When a (11-20) slab of PdBaSbO₆ (space group No. 149) (t_film = 10.5 Å) is calculated with HSE06 hybrid DFT, the ionisation energy is 7.39 eV.

When a 2D sheet of Sb₂SeTe₂ (space group No. 2) (thickness 1 layer) is calculated with rev-vdW-DF2, the ionisation energy is 5.30 eV.

We ran HSE06 hybrid DFT on a (0001) slab of VScO₃ (space group No. 148) (t_film = 9.3 Å) and found that its ionisation energy is 6.34 eV.

We ran DFT (PBEsol) on a film, in (010) orientation, of AuYSrSe₃ (~8 Å thick, indexed on the ordered crystal's axes, outermost Se replaced by Te) and found that its ionisation energy is 5.18 eV.

We ran HISS on Be(B) in a sheet of UB₂O₆ (1 out of 6) and found that its ionisation energy is 9.89 eV.

When a (11-20) slab of YbCsS₂ (space group No. 166) (t_film = 5.9 Å) is calculated with SCAN+rVV10 (remark: 4f levels left out), the ionisation energy is 4.01 eV.

When a (0 1 0) slab of CdAg₂SiSeTe₃ (space group No. 8) (t_film = 13.1 Å) is calculated with HISS+SOC, the ionisation energy is 5.86 eV.

When the (100) surface of BaCaSi (space group Pnma) (16.9 Å film) is calculated with HSE06 hybrid DFT, the ionisation energy is 3.79 eV.

We ran HSE06 hybrid DFT on a (1 0 0) slab of EuLiO₂ (space group No. 62) (t_film = 5.6 Å) and found that its ionisation energy is 5.79 eV.

When a film, in (11-20) orientation, of InAgSe₂ (~9 Å thick, indexed on the ordered crystal's axes, outermost Se replaced by S) is calculated with HISS, the ionisation energy is 6.37 eV.

When a (0 0 1) slab of AuSrP (space group No. 198) (t_film = 13.1 Å) is calculated with DFT (PBEsol), the ionisation energy is 3.70 eV.

When the (001) surface of RbSb (space group P212121) (6.4 Å film) is calculated with TM, the ionisation energy is 2.26 eV.

We ran r2SCAN+D3(BJ) on a 2D sheet of IrPS₃Se (space group No. 12) (thickness of 2 layers) and found that its ionisation energy is 5.89 eV.

We ran rev-vdW-DF2 on a 2D sheet of Ga₂TeSe (space group No. 156) (thickness of 3 layers) (remark: doubtful) and found that its ionisation energy is 4.71 eV.

We ran r2SCAN+rVV10 on a 2D sheet of Mn₂GeI₆ (space group No. 162) (thickness of 2 layers) (remark: not the ground state) and found that its ionisation energy is 5.97 eV.

We ran r2SCAN meta-GGA on a (1 0 0) slab of Zn₄CdS₂Se₃ (space group No. 44) (t_film = 5.9 Å) and found that its ionisation energy is 5.93 eV.